Compound & Space group & Theory & Result \\
\hline
Ag$_{2}$GaSnSr & I4mm & r²SCAN & total DOS at the Fermi energy calculated with SOC 0.41 per eV per atom \\
PdSe$_{4}$U & P2/m & r2SCAN+rVV10 & total DOS at the Fermi energy calculated with SOC 0.45 per eV per atom \\
Cu$_{3}$Ga$_{2}$Pt$_{4}$ & C2/m & r²SCAN & total DOS at the Fermi energy calculated with SOC 0.26 per eV per atom \\
PSc$_{6}$Se$_{2}$Te$_{3}$ & C2/m & r²SCAN & total DOS at the Fermi energy calculated with SOC 0.52 per eV per atom \\
CrMn2Ir5 & Pbam & r²SCAN & total DOS at the Fermi energy calculated with SOC 0.78 per eV per atom; SOC-corrected cohesive energy 5.53 eV per atom \\
CaHfAu2 & P4/mmm & r²SCAN & total DOS at the Fermi energy calculated with SOC 0.60 per eV per atom \\
Mo$_{6}$Nb$_{2}$W$_{3}$ & C2/m & r²SCAN & total DOS at the Fermi energy calculated with SOC 0.47 per eV per atom \\
Ag$_{2}$Nb$_{3}$Se$_{6}$Te & Amm2 & r²SCAN & total DOS at the Fermi energy calculated with SOC 0.35 per eV per atom \\